intermetallic RhCu4Zn5(110) surface [P4/mmm], thickness t = 4.2 Å by HSE06 -> theoretical band gap 0.00 eV
AlGa4N2P3(11-20) surface [R3m], thickness t = 5.4 Å by HSE06 -> theoretical band gap 1.62 eV
ordered Mg0.5Zn0.5GaAlO4 [Imm2] by DD-RSH-CAM -> theoretical band gap 7.11 eV
ordered Sn0.5Ge0.5Si2N4 [Pm] by HSE06 -> theoretical band gap 4.27 eV